Formula  Symmetry  System  Functional  Remark  Result
ThSi2-type yttrium disilicide  I4_1/amd  r2SCAN structure  HSE06 + Boltzmann transport with a constant mean free path  the same calculation in r2SCAN missed its lab check  ordinary RH at 295 K (H ∥ a, low-field limit, negative if electron-like) -0.481 ×10⁻¹⁰ m³/C; RH (ordinary, B → 0, B ∥ c, T = 295 K, negative if electron-like) -5.15 ×10⁻¹⁰ m³/C; directional mean of the ordinary Hall coefficient for ωcτ ≪ 1 at 295 K (RH < 0 for electrons) -2.04 ×10⁻¹⁰ m³/C
MoCo2B4  Immm  r2SCAN structure, axes a < b < c  HSE06 + Boltzmann transport with a constant mean free path  the same calculation in r2SCAN missed its lab check; a component's sign depends on the scattering that is assumed  ordinary RH at 295 K (H ∥ a, low-field limit, negative if electron-like) -1.23 ×10⁻¹⁰ m³/C; ordinary Hall coefficient R0 at 295 K in a weak field parallel to b (negative for electron-like carriers) -2.33 ×10⁻¹⁰ m³/C; RH (ordinary, B → 0, B ∥ c, T = 295 K, negative if electron-like) -0.986 ×10⁻¹⁰ m³/C; directional mean of the ordinary Hall coefficient for ωcτ ≪ 1 at 295 K (RH < 0 for electrons) -1.51 ×10⁻¹⁰ m³/C
strontium triarsenide (SrAs3)  C2/m  r2SCAN structure, axes c < b < a  PBEsol + Boltzmann transport with a constant mean free path  the same calculation in r2SCAN missed its lab check; without dispersion, so weakly bound layers or chains may lie too far apart; the mean Hall coefficient's sign depends on the scattering that is assumed; so anisotropic that a polycrystal's value can lie far from the mean  directional mean of the ordinary Hall coefficient for ωcτ ≪ 1 at 295 K (RH < 0 for electrons) -18.6 ×10⁻¹⁰ m³/C
D022 Al3Hf  I4/mmm  r2SCAN structure  PBEsol + Boltzmann transport with a constant relaxation time  the same calculation in r2SCAN missed its lab check on Hall coefficients for a constant mean free path; a component's sign depends on the scattering that is assumed  ordinary RH at 295 K (H ∥ a, low-field limit, negative if electron-like) -0.441 ×10⁻¹⁰ m³/C; RH (ordinary, B → 0, B ∥ c, T = 295 K, negative if electron-like) 1.01 ×10⁻¹⁰ m³/C; directional mean of the ordinary Hall coefficient for ωcτ ≪ 1 at 295 K (RH < 0 for electrons) 0.043 ×10⁻¹⁰ m³/C
NaSnS2  R-3m  r2SCAN structure  HSE06 + Boltzmann transport with a constant relaxation time  the same calculation in r2SCAN missed its lab check on Hall coefficients for a constant mean free path; the lattice has imaginary phonons at 295 K in one or more functionals; a component's sign depends on the scattering that is assumed; so anisotropic that a polycrystal's value can lie far from the mean  ordinary RH at 295 K (H ∥ a, low-field limit, negative if electron-like) -3.46 ×10⁻¹⁰ m³/C; RH (ordinary, B → 0, B ∥ c, T = 295 K, negative if electron-like) -6.50 ×10⁻¹⁰ m³/C; directional mean of the ordinary Hall coefficient for ωcτ ≪ 1 at 295 K (RH < 0 for electrons) -4.47 ×10⁻¹⁰ m³/C
TiP2  Pnma  r2SCAN structure, axes b < a < c  HSE06 + Boltzmann transport with a constant mean free path  the same calculation in r2SCAN missed its lab check; so anisotropic that a polycrystal's value can lie far from the mean  ordinary RH at 295 K (H ∥ a, low-field limit, negative if electron-like) 1.72 ×10⁻¹⁰ m³/C; ordinary Hall coefficient R0 at 295 K in a weak field parallel to b (negative for electron-like carriers) -24.8 ×10⁻¹⁰ m³/C; RH (ordinary, B → 0, B ∥ c, T = 295 K, negative if electron-like) -17.2 ×10⁻¹⁰ m³/C; directional mean of the ordinary Hall coefficient for ωcτ ≪ 1 at 295 K (RH < 0 for electrons) -13.4 ×10⁻¹⁰ m³/C
shandite-type Ni3Sn2S2  -  r2SCAN structure  PBEsol + Boltzmann transport with a constant mean free path  the same calculation in r2SCAN missed its lab check  ordinary RH at 295 K (H ∥ a, low-field limit, negative if electron-like) -2.43 ×10⁻¹⁰ m³/C; RH (ordinary, B → 0, B ∥ c, T = 295 K, negative if electron-like) -5.11 ×10⁻¹⁰ m³/C; directional mean of the ordinary Hall coefficient for ωcτ ≪ 1 at 295 K (RH < 0 for electrons) -3.33 ×10⁻¹⁰ m³/C
Mg3Ni2Ga  Fd-3m  r2SCAN structure  PBEsol + Boltzmann transport with a constant relaxation time  the same calculation in r2SCAN missed its lab check on Hall coefficients for a constant mean free path  low-field Hall coefficient R0 at T = 295 K -0.273 ×10⁻¹⁰ m³/C